Simulation summary

Formula & Functional & Remark & Result \\
\hline
NaTa0.25Nb0.75O3/SrTi0.75Ge0.25O3 on NaTa0.25Nb0.75O3(001) & a dielectric-dependent hybrid + SOC & this method failed a lab check: barrier for electrons & conduction band step from NaTa0.25Nb0.75O3 to SrTi0.75Ge0.25O3 0.347 eV \\
Si1−xGex (x = 0.1875)/Si1−xGex (x = 0.71875) interface on a (001) Si substrate & HSE06 + SOC & - & conduction band step from Si0.8125Ge0.1875 to Si0.28125Ge0.71875 0.204 eV; valence band step from Si0.28125Ge0.71875 to Si0.8125Ge0.1875 -0.554 eV; computed E_g(Si0.8125Ge0.1875) 0.980 eV; computed E_g(Si0.28125Ge0.71875) 0.630 eV \\
In0.1875Al0.6875Ga0.125As/Al0.875Ga0.125As0.8125P0.1875 interface on a (001) GaAs substrate & HSE06 + SOC & - & conduction band step from In0.1875Al0.6875Ga0.125As to Al0.875Ga0.125As0.8125P0.1875 -0.145 eV; valence band step from Al0.875Ga0.125As0.8125P0.1875 to In0.1875Al0.6875Ga0.125As 0.251 eV; computed E_g(In0.1875Al0.6875Ga0.125As) 1.84 eV; computed E_g(Al0.875Ga0.125As0.8125P0.1875) 1.95 eV \\
GaP1−xSbx (x = 0.1875)/Al0.875Ga0.125As0.75P0.25 interface on a (001) GaAs substrate & HSE06 + SOC & - & conduction band step from GaP0.8125Sb0.1875 to Al0.875Ga0.125As0.75P0.25 -0.131 eV; valence band step from Al0.875Ga0.125As0.75P0.25 to GaP0.8125Sb0.1875 0.600 eV; computed E_g(GaP0.8125Sb0.1875) 1.46 eV; computed E_g(Al0.875Ga0.125As0.75P0.25) 1.93 eV \\